Simulation summary

| Compound | Symmetry | Case | Theory | Remark | Result | measured |
|---|---|---|---|---|---|---|
| Zn2TiGeO6 | R3 | - | MACE-MPA-0 (machine-learned potential) | - | lowest optical phonon at the zone centre (negative if imaginary) 105.8 cm⁻¹ | - |
| GaInO₄Zn | No. 160 | +1.6% biaxial strain in the (0001) plane | HSE06 hybrid DFT | - | calculated band gap 2.76 eV | unstrained GaInO4Zn (R-3m): band gap = 3.5 eV (single crystal) |
| Sn4Se5S3 | Cm | +4.5% uniaxial strain along [001] | PBE+D3(BJ) | - | lowest optical phonon at the zone centre (negative if imaginary) 58.78 cm⁻¹ | - |
| simple cubic Sb | - | at 1.5 GPa | r2SCAN+rVV10 | - | density of states at the Fermi level 0.437 states/eV per atom; mean Fermi velocity 16.85 10⁵ m/s | - |
| 1T-Se₂Sn | - | - | optB88-vdW | - | bulk modulus 32 GPa | - |
| MoN₅Ti₄ | No. 166 | -3% uniaxial strain along [0001] | DFT (PBEsol) | - | lattice constant a 2.999 Å; lattice constant c 35.84 Å; density 6.380 g/cm³; mean distance to the nearest neighbour 2.094 Å; shortest distance from N to its first shell of neighbours 2.083 Å; longest distance from N to its first shell of neighbours 2.146 Å | - |
| SSe₅Zn₆ | No. 156 | - | DFT (PBEsol) | doubtful: it includes the strain energy of another functional's geometry | formation energy -0.67 eV/atom | - |
| rocksalt NTi | No. 225 | +1% uniaxial strain along [110] | r2SCAN meta-GGA | - | density of states within about 0.2 eV of the Fermi level 0.417 states/eV per atom; mean Fermi velocity 7.137 10⁵ m/s; energy relative to the unstrained cell 1.248 meV/atom; uniaxial stress, positive in tension 4.564 GPa | - |